First-principles data

Calculations on rhombohedral MgAgCl$_{3}$ (R$\bar{3}$, No. 148) (ε$_{biax}$ = +3% in the (0001) plane) with r2SCAN (remark: without LO-TO splitting) yield a highest zone-center phonon frequency of 280 cm-1.

With rVV10, we obtain for Y2S2BrI (Pmm2) (remark: without LO-TO splitting) a highest zone-center phonon frequency of 304 cm-1.

With r2SCAN, we obtain for CaF2-type FeSi$_{2}$ (ε$_{biax}$ = -0.5% in the (111) plane) (remark: without LO-TO splitting) a highest zone-center phonon frequency of 329 cm-1.

Calculations on trigonal Ta$_{2}$Hf$_{3}$VC$_{3}$ (P3m1, No. 156) with PBEsol (remark: without LO-TO splitting) yield a highest zone-center phonon frequency of 626 cm-1.